Calculated properties

When WOF4 adsorbed on the Si-terminated (112) surface of tetragonal WSi2 is calculated with detailed balance with unit sticking on optB88-vdW//rev-vdW-DF2 (remark: the same calculation in rev-vdW-DF2 missed its lab check on binding energies), the log10 of the desorption rate constant in s⁻¹ at 200 °C is 9.4, the log10 of the desorption rate constant in s⁻¹ at 300 °C is 10.5 and the log10 of the desorption rate constant in s⁻¹ at 400 °C is 11.3.
When an In atom (neighbours O at 2.10, 2.16, 2.19, 2.20 and 2.23 Å; nearest metal Zn at 2.95 Å; 2.63 Å from the defect) at an O vacancy holding one H (charge 0; as H on metal; the missing O was bonded to 1 In and 3 Zn; nearest metals In at 1.9 Å, Zn at 1.9 Å, In at 2.4 Å, In at 2.6 Å and Zn at 3.2 Å) in amorphous In-Zn mixed oxide with a molar In-to-Zn ratio of 1:2 is calculated with HSE06 on r²SCAN geometries (remark: a learned potential made the glass; it may ionize in a larger cell; this form is never the stable one in HSE06), the spin-up minus spin-down s-electron count in the atomic PAW sphere is 0.002 electrons, the atomic p spin population (PAW sphere) is 0.001 electrons and the d-orbital spin population in the atom's PAW sphere is 0.001 electrons.
We ran r2SCAN on Mg-doped m-ZrO2 (P21/c), 3.12 cat% Mg, with 1.56% compensating O vacancies (clamped to the polar phase's (001) plane at -3% biaxial strain, in its own lowest orientation, one quasi-random Zr31MgO63 cell) (remark: not checked against measurements) and found that its mean static dielectric constant at fixed strain is 18.4, its clamped out-of-plane static dielectric constant with the long axis normal to the film and the 2-fold axis in-plane is 15.9, its average high-frequency dielectric constant ε_∞ is 4.80, its smallest principal component of the clamped static dielectric tensor is 15.7, its intermediate principal clamped static permittivity ε^S is 19.4 and its largest principal static dielectric constant at fixed strain is 20.1.
We ran transition-state theory on r²SCAN+rVV10 on (cyclopentadienyl)tris(dimethylamido)hafnium adsorbed on a full inhibitor layer of HCOOH (bound by HCOOH + OH* → CHO2* + H2O; 4.1 per nm²) on amorphous SiO2 film surface with an areal OH density of 4.1/nm² (1.45 nm² cell, gas at 10 Pa) (remark: not checked against measurements; one patch of a glass that a learned potential made; the slab has a lower form; with estimated vibrations) and found that its log10(θ) at adsorption-desorption equilibrium for the intact molecule, 250 °C, reactions ignored is -9.7.
We ran scalar-relativistic MP2 on an isolated pair of neutral Sr and Hg atoms (lowest electronic state found, relative to the separate atoms) (remark: not checked against measurements) and found that its interaction energy at a separation of 0.45 Å is 5002.7 eV, its interaction energy at a separation of 0.5 Å is 3556.2 eV, its interaction energy at a separation of 0.6 Å is 1930.6 eV, its interaction energy at a separation of 0.7 Å is 1132.4 eV, its interaction energy at a separation of 0.8 Å is 686.7 eV and its interaction energy at a separation of 0.9 Å is 422.1 eV.
We ran scalar-relativistic r²SCAN on an isolated neutral Ca–Lu atom pair (lowest electronic state found, head-on collision, by centre-of-mass energy) (remark: not checked against measurements) and found that its distance of closest approach at 1 eV is 2.284 Å, its distance of closest approach at 3 eV is 2.013 Å, its distance of closest approach at 10 eV is 1.673 Å, its distance of closest approach at 30 eV is 1.378 Å, its distance of closest approach at 100 eV is 1.074 Å and its distance of closest approach at 300 eV is 0.833 Å.
We ran harmonic transition-state theory on RPBE//rev-vdW-DF2 on the reaction RuO(EtCp)* → Ru(EtCp)* + O* on Ru(10-15) and found that its log10(k_f/s⁻¹) at 200 °C is 9.7, its log10(k_f/s⁻¹) at 300 °C is 10.4, its log10(k_f/s⁻¹) at 400 °C is 10.8 and its lg(k_rev/s⁻¹) at 300 °C, site-normalised, unit coverages is 1.8.
When the reaction SnCl3(NH2)(g) → SnCl2(NH2)(g) + Cl(g) is calculated with PBE0-D3(BJ)//ωB97X-D3(BJ) (remark: not checked against measurements), the bond dissociation energy at 0 K is 3.51 eV.
We ran rev-vdW-DF2 on the migration of one CH3CH(CH2)CH3 group from surface-bound Al(CH3CH(CH2)CH3)3F to surface-bound RuF4 to produce Al(CH3CH(CH2)CH3)2F* and Ru(CH3CH(CH2)CH3)F4* on the Al-terminated RuAl(100) slab (remark: this method puts whole depositions too far uphill) and found that its reaction energy at infinite separation of the adsorbed species is -0.01 eV.
We ran PBE0-D3(BJ)//ωB97X-D3(BJ) on the gas-phase dissociative electron attachment e⁻ + Co(MeCp)2 → Co(MeCp) + MeCp⁻ (remark: not checked against measurements) and found that its minimum energy thermochemically required for the reaction at 0 K is 2.04 eV.
When the gas-phase reaction W(iBu)F5 → WF5 + iBu is calculated with ωB97M-V//PBE0-D3(BJ), the bond dissociation enthalpy, ΔH_298 is 183.6 kJ mol⁻¹, the reaction Gibbs free energy at 298 K and 1 bar is 120 kJ mol⁻¹, the reaction Gibbs free energy at 500 K and 1 bar is 76 kJ mol⁻¹ and the reaction Gibbs free energy at 700 K and 1 bar is 33 kJ mol⁻¹.
We ran HSE06 on Rh on Ti's site in anatase TiO2 (space group I41/amd) (remark: less sure for a partly filled d or f shell; the host's gap is unsure) and found that its (1+/2+) thermodynamic transition level above the valence band edge is 0.95 eV, its (1+/2+) thermodynamic transition level below the conduction band edge is 2.73 eV, its (0/1+) thermodynamic transition level above the valence band edge is 1.36 eV, its (0/1+) thermodynamic transition level below the conduction band edge is 2.33 eV, its (1−/0) thermodynamic transition level above the valence band edge is 2.04 eV and its (1−/0) thermodynamic transition level below the conduction band edge is 1.65 eV.
We ran LDA on r²SCAN geometries on slip by 1/6[11-2] on (111) in GaP (space group F-43m) (in the glide set, under 2% tensile biaxial strain in the plane) (remark: not checked against measurements) and found that its unstable stacking fault energy γ_usf with relaxation only normal to the slip plane is 1367 mJ/m² and its γ-surface energy at the full slip vector, atoms relaxed only perpendicular to the slip plane is 58.3 mJ/m².
When the aqueous cleavage of the Si-O bond of SiF3-OH by OH⁻ (3 further explicit waters, etchant at 1 mol/L, associative path) is calculated with ωB97M-V/SMD//B3LYP-D4 (remark: this method missed its lab check), the Gibbs energy ΔG at 25 °C of the third intermediate (an adduct) referenced to infinitely separated reactants is -43.5 kJ mol⁻¹, the TS4 Gibbs energy ΔG referenced to the separate reactants at 25 °C (Si–O bond rupture) is -42.2 kJ mol⁻¹ and the free energy of the product complex with respect to the isolated reactants at 25 °C is -77.3 kJ mol⁻¹.
When wurtzite-type Al0.67Sc0.33N containing Ge at 12.5% of cation sites and charge-balancing cation vacancies at 4.17% of cation sites (stress-free, one quasi-random Al24Sc16Ge6N48 cell, lowest unconstrained path found for polarization reversal in 48 formula units) is calculated with r2SCAN (remark: not checked against measurements), the ferroelectric switching barrier is 49.7 meV per formula unit.
We ran r2SCAN on substitutional Ru on the Ti site in amorphous Ru50Ti50 (mean over sites) (remark: not checked against measurements; a learned potential made the glass; only 1 site gave a value) and found that its E_sub (vs. bulk Ru and bulk Ti) is 0.94 eV.
We ran r²SCAN with half a core hole on an O atom (neighbours Ga at 1.89 Å (which has 5 O), Ga at 1.90 Å (4 O), Ga at 1.93 Å (4 O); 3.84 Å from the defect) at an O vacancy (charge +2; the missing O was bonded to 3 Ga; nearest metals Ga at 1.7 Å, Ga at 2.0 Å, Ga at 2.0 Å, Ga at 3.0 Å and Ga at 3.5 Å) in amorphous-phase Ga2O3 (1 eV broadening, energy scale calibrated to ZnO's measured peak) (remark: such values missed their lab check; a learned potential made the glass; includes a lasting rearrangement of the glass) and found that its O K-edge XANES onset energy at σ = 0.25 Mb is 533.03 eV, its absorption-weighted mean photon energy ⟨E⟩ at the O K edge from 528 to 548 eV is 539.12 eV, its oxygen K-edge absorption peak energy (1st of 3 peaks) is 535.5 eV, its energy position of oxygen K-edge XANES peak 2 of 3 is 537.5 eV and its E_peak (O K-edge absorption, peak 3 of 3) is 539.4 eV.
We ran r2SCAN on a Zn atom (neighbours O at 1.81, 1.86 and 2.03 Å; nearest metal In at 3.13 Å; 2.93 Å from the defect) at an O vacancy (charge +2; the missing O was bonded to 2 In, 1 Ga and 1 Zn; nearest metals Ga at 2.1 Å, In at 2.2 Å, In at 2.7 Å, Zn at 2.9 Å and Ga at 3.1 Å) in low-density amorphous structure of InGaZnO4 at 4.75 grams per cubic centimetre (remark: such values missed their lab check; a learned potential made the glass; includes a lasting rearrangement of the glass; the sign means little, as η is near 1) and found that its ⁶⁷Zn quadrupolar coupling constant C_Q is 48.1 MHz and its η (EFG) is 0.96.
When gaseous Sn(NMe2) (name: (dimethylamido)tin) is calculated with binary-encounter-Bethe (BEB) theory on Hartree-Fock orbitals with an ωB97M-V threshold (remark: not checked against measurements), the ⟨σ_ion v⟩ for Maxwellian electrons at kT_e = 2 eV is 1.7e-15 m³/s, the ⟨σ_ion v⟩ for Maxwellian electrons at kT_e = 3 eV is 7.4e-15 m³/s, the ⟨σ_ion v⟩ for Maxwellian electrons at kT_e = 5 eV is 3e-14 m³/s and the ⟨σ_ion v⟩ for Maxwellian electrons at kT_e = 10 eV is 1.1e-13 m³/s.
When a free-standing (010) film of 6 cation layers cut from polar orthorhombic (Pca21) ZrO2 (polar axis c, with 1 × (O replaced by NH) on each face per 27 Å² cell) is calculated with r²SCAN+rVV10 (remark: not checked against measurements; sensitive to the arrangement of H; the k-mesh can miss a band edge), the ionization energy averaged over both surfaces is 5.73 eV, the E_ea averaged over the two sides is 2.83 eV and the calculated E_g (counting any surface states) is 2.90 eV.
When the reaction RhCp(CO)2* → Rh(cyclo[CCHCHCHCH])(CO)2* + H* on Rh(111) is calculated with r²SCAN+rVV10//rev-vdW-DF2 (remark: the same calculation in rev-vdW-DF2 missed its lab check; it probably has a faster way to split; the slab's lower magnetic state isn't used), the transition-state energy relative to the adsorbed reactant is 0.44 eV and the transition-state energy relative to the gas-phase reactant is -3.20 eV.
We ran r2SCAN on interstitial O in amorphous In-Ga-Zn oxide (In:Ga:Zn = 1:2:1) (at a site where it rests at charge 0 as a peroxide ion, with O bonded to Ga at 1.91 Å, Ga at 2.11 Å, and O bonded to Ga at 1.95 Å, Zn at 2.03 Å) (remark: a learned potential made the glass; not checked against measurements, and a related check on crystals missed; a single hole may be bound too weakly; one site in one model; includes a lasting rearrangement of the glass) and found that its (1−/0) thermodynamic transition level below the conduction band edge is 0.49 eV, its (2−/1−) thermodynamic transition level below the conduction band edge is 1.10 eV, its (1−/0) thermodynamic transition level above the valence band edge is 1.00 eV and its (2−/1−) thermodynamic transition level above the valence band edge is 0.39 eV.
We ran PBEsol on a rutile TiO2/HfO2 (001) superlattice (3 and 1 cation planes in turn, stress-free, space group Imma, the ideal rutile cell's axes a ≤ b, single domain at 0 K and fixed strain) (remark: the same calculation in r2SCAN+rVV10 missed its lab check; undoped rutile TiO2 comes out much too soft) and found that its smallest principal component of the static permittivity tensor is 34.7, its middle eigenvalue of the static dielectric tensor is 103 and its ε_static (largest eigenvalue) is 314.
We ran PBEsol on wurtzite AlN:O with 6.25% anion-site substitution and 2.08% of cation sites vacant for charge compensation ((0001) film at -2% biaxial strain, Al47N45O3 cell, single domain) (remark: not checked against measurements) and found that its e33 piezoelectric coefficient is 1.20 C/m², its e31 piezoelectric coefficient is -0.78 C/m², its e15 piezoelectric coefficient is -0.48 C/m² and its substrate-clamped piezoelectric coefficient (e31,f) is -1.10 C/m².
We ran r²SCAN+rVV10 on rev-vdW-DF2 geometries on an ordered monolayer of the thiol C8H18S (R-SH → RS* + ½ H2, R = octyl) on (0001) face of bare cobalt (5.44 molecules per nm², 2 per cell) (remark: not checked against measurements) and found that its reaction energy per molecule relative to the uncoated surface and gas-phase molecules (negative = favorable) is -2.35 eV and its work function of the bare surface is 5.13 eV.
We ran HISS on oxygen vacancy near the a-Al2O3/a-InGaZnO4 interface (0.7 Å into the amorphous InGaZnO4 from interface 2) (remark: one site in one model; one charge is only metastable; the glass itself may hold the carrier; a lower structure may be missing; the same calculation in HSE06 missed its lab check) and found that its thermodynamic transition level ε(+2/0) relative to the valence band maximum of amorphous InGaZnO4 is 3.62 eV.
When outward diffusion of O at the Ru/Si-terminated CsCl-type RuSi(110) surface (1.4 O atoms/nm², from its most stable site 2.15 to 4.3 Å deep to that up to 2.15 Å deep) is calculated with r²SCAN+rVV10 + harmonic transition-state theory on rescaled rev-vdW-DF2 geometries and vibrations (remark: not checked against measurements), the log₁₀ rate constant (s⁻¹) at 200 °C is 8.5, the log₁₀ rate constant (s⁻¹) at 300 °C is 9.3 and the log₁₀ rate constant (s⁻¹) at 400 °C is 9.9.
We ran binary-encounter-Bethe (BEB) theory on Hartree-Fock orbitals with an ωB97M-V threshold on gaseous CuCp(OH) (name: (cyclopentadienyl)(hydroxo)copper) (remark: not checked against measurements; Hartree-Fock's electronic state may differ from DFT's) and found that its total EI cross section (10 eV) is 0.386 Å², its total EI cross section (12 eV) is 1.05 Å², its total EI cross section (15 eV) is 2.23 Å², its total EI cross section (20 eV) is 4.92 Å², its total EI cross section (30 eV) is 9.14 Å² and its total EI cross section (50 eV) is 13.1 Å².
We ran r2SCAN on H replacing N in α-GaN (neutral, H relaxed off the site, like an interstitial beside a vacancy) and found that its H self-force constant along the softest principal axis is 2.2 eV/Å², its on-site force constant of H along the intermediate principal axis is 2.5 eV/Å² and its on-site spring constant k_max of hydrogen in the direction of greatest stiffness is 11.6 eV/Å².
When the reaction Si-F + HCl → Si-Cl + HF of one molecule with one Si-F bond in amorphous fluorinated silicon oxide (SiOF) with 7 at.% fluorine (simulation cell Si36F8O68) (at the bond with the lowest transition state found) is calculated with PBE0-D3(BJ) on r²SCAN+rVV10 geometries (remark: barely checked against measurements; the glass is a bond-switching model; probably about 0.2 eV too low, to judge by coupled cluster on molecules), the activation barrier ΔE‡ referenced to the molecule's most stable precursor state at the bond is 1.70 eV.
We ran optB88-vdW//rev-vdW-DF2 on the reaction Cu(iPr-amd)* → Cu(CH3CH(CH2)NC(CH3)NCH(CH3)CH3)* + H* on Al-terminated θ-CuAl2(001) precovered with 3.8 CH3 per nm² (1.83 nm² cell, iPr-amd: N,N'-diisopropylacetamidinate) (remark: the same calculation in rev-vdW-DF2 missed its lab check on clean surfaces' barriers; the surface itself rearranges; the layer rearranges into a lower form than its reference; the search may have missed a lower arrangement of the layer) and found that its transition-state energy relative to the adsorbed reactant is 1.90 eV.
We ran LDA on wurtzite GaN with Sc on 41.7% of the cation sites ((0001) film at +3% biaxial strain, one quasi-random Ga28Sc20N48 cell, uniform polarization reversal through the layered hexagonal structure) (remark: not checked against measurements) and found that its ferroelectric switching barrier is 100.3 meV per formula unit and its relative energy of the reversed state (initial state = 0, dopants not redistributed) is -1.5 meV per formula unit.